* orthorhombic WMn₂B₄ (space group Immm, #71), (010) in-plane biaxial strain of +3%: DFT (r2SCAN) magnetic moment 0.66 μB per atom
* cubic Ta₃Ni (space group Pm3̄n, #223), using the Ta₃Pd cell parameters: r2SCAN+rVV10 magnetic moment 0.00 μB per atom
* CoPd5Ni6 (space group Pmm2): DFT (r2SCAN) magnetic moment 0.68 μB per atom
* tetragonal CoFe₃Ni₄ (space group P4/mmm, #123), strained +4.5% in shear between [100] and [001]: DFT (PBEsol) (remark: doubtful) magnetic moment 1.47 μB per atom
* rhombohedral MnCo₄Te₆ (space group R3̄, #148), -3% (0001) biaxial strain, out-of-plane dimension fixed: DFT (r2SCAN) (remark: not the ground state) magnetic moment 0.66 μB per atom
* tetragonal Fe₄Ir₂GaSi (space group P4̄m2, #115): vdW-DF-cx magnetic moment 1.21 μB per atom
* orthorhombic FeNi₂B (space group Pnma, #62), (001) in-plane biaxial strain of +1.5%: DFT (PBEsol) magnetic moment 0.69 μB per atom
* CoPtAgAl3 (space group I4/mmm), on the lattice of CoNiAgAl3: hybrid DFT (HSE06) magnetic moment 0.22 μB per atom
* rhombohedral VPt₂S₆ (space group R3̄, #148), collinear AFM, moments changing sign from one (0001) plane to the next: DFT (LDA) magnetic moment 0.00 μB per atom
* MgCoAu2B (space group P4/mmm), on the lattice of MgCoCu2B: DFT (r2SCAN) magnetic moment 0.24 μB per atom
* FeBi2O6 (space group Pnnm): SCAN+rVV10 magnetic moment 0.23 μB per atom
* rhombohedral CoAgCu₃ (space group R3m, #160), (0001) in-plane biaxial strain of -3%: DFT (PBEsol) magnetic moment 0.29 μB per atom
* orthorhombic copper(II) hexafluorotitanate (space group Immm, #71), using the CuZrF₆ cell parameters: DFT (PBEsol) magnetic moment 0.12 μB per atom
* Ba2CoAu (space group R3m): DFT (LDA) magnetic moment 0.26 μB per atom
* rhombohedral MnAl₂TiO₆ (space group R3, #146), (0001) in-plane biaxial strain of +0.5%: r2SCAN+rVV10 (remark: not the ground state) magnetic moment 0.50 μB per atom
* tetragonal URuGa₅ (space group P4/mmm, #123): PBEsol+SOC (remark: not the ground state) magnetic moment 0.14 μB per atom